[r2SCAN] strontium palladium silicide SrPd5Si3 in #63: interband imaginary permittivity ε″ at 0.5 eV = 63, interband imaginary permittivity ε″ at 0.75 eV = 46, interband imaginary permittivity ε″ at 1 eV = 34, interband imaginary permittivity ε″ at 1.25 eV = 29, interband imaginary permittivity ε″ at 1.5 eV = 28, interband imaginary permittivity ε″ at 2 eV = 15
[r2SCAN] titanium tungsten carbide TiWC in #14: interband imaginary permittivity ε″ at 0.5 eV = 61, interband imaginary permittivity ε″ at 0.75 eV = 48, interband imaginary permittivity ε″ at 1 eV = 39, interband imaginary permittivity ε″ at 1.25 eV = 31, interband imaginary permittivity ε″ at 1.5 eV = 26, interband imaginary permittivity ε″ at 2 eV = 21